Computed values

We ran HSE06 on a vacant N site near the interface of Si$_{3}$N$_{4}$ on both polar faces of GaN (depth 5.1 Å in a-Si$_{3}$N$_{4}$ from interface 1 with the Ga face (0001) of GaN, site with 3 Si neighbours) (remark: one site in one model; includes a wider rearrangement of the stack; this method missed its lab check) and found that its defect transition level (+1/0) above E$_{V}$ of GaN is 2.46 eV, its thermodynamic transition level (+1/0), energy below the conduction band edge of GaN is 0.75 eV, its E$_{t}$ − E$_{v}$ (+1/0), a-Si$_{3}$N$_{4}$ is 2.07 eV, its E$_{c}$ − E(+1/0), amorphous Si$_{3}$N$_{4}$ is 2.37 eV, its defect transition level (0/-1) above E$_{V}$ of GaN is 2.86 eV and its thermodynamic transition level (0/-1), energy below the conduction band edge of GaN is 0.35 eV.
We ran r²SCAN on missing N atom near the interface of an Al$_{2}$O$_{3}$ film on GaN(0001) (1.5 Å into GaN from interface 1, Ga-face GaN (0001) / Al$_{2}$O$_{3}$, 4-fold Ga coordination) (remark: one site in one model; a metastable level in HSE06; the same calculation in HSE06 missed its lab check) and found that its defect transition level (0/-1) above E$_{V}$ of GaN is 2.16 eV.
When a vacant N site near the interface of SiO$_{2}$ on both polar faces of GaN (1.3 Å into GaN from interface 1, Ga-face GaN (0001) / SiO$_{2}$, 4-fold Ga coordination) is calculated with r²SCAN (remark: one site in one model; one charge is only metastable; the defect moves or rebonds away from this site; includes a wider rearrangement of the stack; the same calculation in HSE06 missed its lab check), the defect transition level (0/-1) above E$_{V}$ of GaN is 2.47 eV, the defect transition level (-1/-2) above E$_{V}$ of GaN is 3.70 eV and the defect transition level (-1/-3) above E$_{V}$ of GaN is 3.63 eV.